Simulation summary

formula; space group; system; method; remark; result
an intermediate of the gas-phase oxidative addition Ru(Me-amd)2(CO) + HI → RuH(Me-amd)2I(CO); -; "singlet, with both the old and the new bonds; Me-amd: N,N'-dimethylacetamidinate"; PW6B95-D3(BJ)//ωB97X-D3(BJ); not checked against measurements; relative enthalpy ΔH at 298 K (isolated reactants taken as zero) -78.7 kJ/mol
polar orthorhombic (Pca21) HfO2 with Sr on 6.25% of the cation sites and Nb on 12.5% of the cation sites; -; stress-free, one quasi-random Hf26Nb4Sr2O64 cell, uniform polarization reversal with the polar and spacer layers swapping roles; r2SCAN+rVV10; -; "anion switching displacement relative to the cations (mean) 0.542 Å; effective charge per anion over the polarisation reversal path -1.98 e"
gas-phase abstraction Ni(dmap)_2 + CH3 → Ni(CH3N(CH3)CH2CH(CH2)O)(dmap) + CH4, dmap = 1-dimethylamino-2-propoxide; -; dmap: 1-dimethylamino-2-propoxide; ωB97X-D3(BJ); -; "Δ_rS(298 K, 1 bar) 9.5 J/(mol K); ΣZPE(products) − ΣZPE(reactants) 0.0 kJ/mol"
free-standing Hf0.5Zr0.5O2 slab (parent phase: monoclinic P21/c, orientation: (-111), cation layers: 6); -; Hf and Zr in alternate planes, with 2 H2O taken up on each face, doped with 2 Gd for Hf and 1 O vacancy per 44 Å² cell, dopants in the outermost cation layer at the face with the higher vacuum level before doping; r2SCAN+rVV10; this method missed its lab check; dopant segregation energy ΔE_seg from the slab centre (negative when favoured) -0.953 eV per Gd
CH3CH2O* on hfac-precovered Rh(111) (1.3 hfac/nm²); -; 1.57 nm² cell, hfac: hexafluoroacetylacetonate; RPBE//rev-vdW-DF2; "the same calculation in rev-vdW-DF2 missed its lab check on clean surfaces; the clean surface's cell may differ in width"; change in adsorption energy relative to the clean surface (positive = weaker binding) -0.14 eV
bare Ir(111); -; "C atom (bonded to H and 2 C, and to Ir of the surface; C-C 1.44 to 1.48 Å, C-surface Ir 2.23 Å) of intact adsorbed RuCp2, coverage 0.98 per nm²"; PBEsol ΔSCF on r2SCAN+rVV10 geometries; "not checked against measurements; partly dissociated, with a bond stretched by over 18%; at best metastable, as a reacted form is lower"; C 1s CLS (reference: C bonded to H, 2 C and Ru in RuCp2 gas, adsorbate-free surface WF added) -0.25 eV
hydroxylated (-111) face of monoclinic-phase HfO2 with singly coordinated OH at 2.3 nm⁻² and bridging OH at 2.3 nm⁻²; -; band of the symmetric Mo-O stretch of O bonded to Hf and Mo (one mode per cell) at the reacting site before the step O-H* + O-MoO2Cl* → (O)2MoO2* + HCl (earlier: MoO2Cl2 binds at O-H and loses Cl as HCl), A_cell = 1.3 nm²; r2SCAN+rVV10; "such values missed their lab check in r2SCAN+rVV10; other bonds also changed, which the equation doesn't show"; "band position (harmonic approximation) 877 cm⁻¹; ω_harm (D in place of H) 877 cm⁻¹"
CdMg3Te4; P-43m; P_i center, chemically ordered alloy; r2SCAN+rVV10; a lower state may be missing; "number of unpaired electrons in the +1 charge state 0.0; number of unpaired electrons in the 0 charge state 1; number of unpaired electrons in the -1 charge state 0.0"